[r2SCAN meta-GGA] CmAg₅ (F4̄3m, #216): site moments (Cm) = 7.00 μB
[r2SCAN+U] FeTi4(PO4)6 (C2): other spins edge below the valence band top = 0.77 eV, other spins edge above the conduction band bottom = 0.01 eV
[r2SCAN meta-GGA] Cs2NpO2F4 (C2/m): magnetisation = 0.064 T
[r2SCAN meta-GGA] Zr₂MgS₄ (P2/m, #10): states at the Fermi level per eV per atom of its element (Zr 4d) = 0.94, states at the Fermi level per eV per atom of its element (S 3p) = 0.11
[r2SCAN meta-GGA] PtNiCo₂N (P4/mmm, #123): calculated band gap = 0.0 eV
[r2SCAN meta-GGA] Ag2Ga2Sn (P4/mbm): nearest neighbours (Ag–Ga) = 2.74 Å, nearest neighbours (Sn–Sn) = 3.08 Å
[r2SCAN+U] NpAgRbCl₆ (P3̄1c, #163): energy above hull = 8 meV/atom, density = 3.50 g/cm³
[r2SCAN meta-GGA] FeY₂La (Pnma, #62): largest spin moment within a sphere = 1.93 μB, best other order less best altermagnet = -23 meV per magnetic atom